Within r2SCAN+rVV10, C4 K3 S1 (R-3m) is found to have a ΔH_f of -0.4 eV per atom.